Simulation summary

We ran PBE+D3(BJ) on Ge at the Ga position (site 3 of 4) in Ga6As5Sb (R3) (1 in 12) (remark: doubtful: it includes the strain energy of another functional's geometry) and found that its substitution energy is 1.22 eV.

We ran rVV10 on S substituting for Se (site 2 of 4) in NbW3Se8 (P-6m2) (1 in 24) and found that its substitution energy is -0.60 eV.

We ran PET-MAD-S 1.6 (machine-learned potential) on Cd substituting for Pd in Pd2Si (I4/mmm) (under +1.5% of biaxial strain in the (001) plane, 1 in 16) and found that its substitution energy is 2.14 eV.

When Cd at the Zn position in schafarzikite-type ZnSb2O4 (1 in 4) is calculated with MACE-MPA-0 (machine-learned potential), the substitution energy is 0.81 eV.

We ran rev-vdW-DF2 on Ti at the Sc position in ScNbCo2Sb2 (R3m) (1 in 4) (remark: doubtful: it includes the strain energy of another functional's geometry) and found that its substitution energy is 1.17 eV.

We ran PBEsol on Te at the Se position in Mg4P2Se (P4/mmm) (1 in 4) (remark: doubtful: it includes the strain energy of another functional's geometry) and found that its substitution energy is 1.48 eV.

When As substituting for S in GeSiS4 (I-4) (1 in 20) is calculated with PBEsol, the substitution energy is 1.83 eV.

When Bi at the Te position in MoReS3Te (P3m1) (1 in 4) is calculated with PBE+D3(BJ), the substitution energy is 0.12 eV.

We ran PBEsol on In at the Mg position (7-fold site) in Mg3Sb2 (P-3m1) (1 in 27) (remark: doubtful) and found that its substitution energy is 0.92 eV.

When Pd at the Ni position in NiRu3Al4 (Im-3m) (1 in 4) is calculated with PBEsol, the substitution energy is -0.61 eV.

We ran r2SCAN on Se substituting for S (4-fold site) in LaMo6S8 (R-3) (1 in 16) and found that its substitution energy is 0.44 eV.

When Te substituting for As in K2Mg2SbAs (C2/c) (1 in 4) is calculated with LAK (remark: doubtful: it includes the strain energy of another functional's geometry), the substitution energy is 0.77 eV.

When Al substituting for Sn in Nb4Co4Sn3Pb (P-43m) (1 in 6) is calculated with PBE (remark: doubtful: it includes the strain energy of another functional's geometry), the substitution energy is 0.19 eV.

We ran LDA on Al substituting for Cd in rock-salt CdS (Fm-3m) (1 in 16) (remark: doubtful) and found that its substitution energy is -1.18 eV.

When As at the Se position (3-fold site) in antimonselite (Sb2Se3) (1 in 24) is calculated with LDA (remark: doubtful: it includes the strain energy of another functional's geometry), the substitution energy is 1.12 eV.

We ran PBE on Zr at the Ta position in TaSi2 (P3_112) (1 in 9) (remark: doubtful: it includes the strain energy of another functional's geometry) and found that its substitution energy is -0.25 eV.

We ran r2SCAN on B at the C position (site 2 of 2) in Zr4C3N (R-3m) (1 in 12) (remark: doubtful: it includes the strain energy of another functional's geometry) and found that its substitution energy is 1.24 eV.

We ran PBEsol on Ga at the Ge position (next to 5 Si, 2 Ta and 3 W) in TaWGe2Si2 (Amm2) (1 in 12) and found that its substitution energy is 0.22 eV.

We ran LDA on Bi at the Sn position in SnSiGe2 (P3m1) (1 in 9) (remark: doubtful: it includes the strain energy of another functional's geometry) and found that its substitution energy is 0.95 eV.

When Bi substituting for Si (11-fold site) in Fe3Al2Si3 (P-1) (1 in 12) is calculated with PET-OMat-S (machine-learned potential), the substitution energy is 3.95 eV.

We ran LDA on Zn at the Ga position (site 1 of 2) in InGaSe2 (P3m1) (1 in 8) (remark: doubtful: it includes the strain energy of another functional's geometry) and found that its substitution energy is 0.38 eV.

We ran r²SCAN+rVV10+SOC on B substituting for Si (site 7 of 8) in SiGe (P21) (1 in 16) (remark: doubtful: it includes the strain energy of another functional's geometry) and found that its substitution energy is 0.82 eV.

When Mn at the Ti position in ZrTiN2 (P4/mmm) (1 in 8) is calculated with PBEsol (remark: doubtful), the substitution energy is 3.15 eV.

When Se substituting for As (site 1 of 3) in In4PAs3 (R3m) (1 in 12) is calculated with PBE (remark: doubtful: it includes the strain energy of another functional's geometry), the substitution energy is -0.22 eV.